Computed values

monoclinic HfO$_{2}$, nitrogen–copper defect pair (N$_{\mathrm{O}}$–Cu$_{\mathrm{i}}$), charge +1, spin 1/2, on the O site with 3 Hf at a mean 2.08 Å, about C1 symmetry, nucleus: Cu with 1 N at 1.90 Å, 3 O at 1.94 to 1.95 Å and 2 Hf at 2.52 to 2.54 Å, part of the defect and with the most spin
functional: HSE06 hybrid DFT
remark: not checked against measurements
quadrupole coupling eQVzz/h of ⁶³Cu: -16.2 MHz
field-gradient asymmetry η: 0.71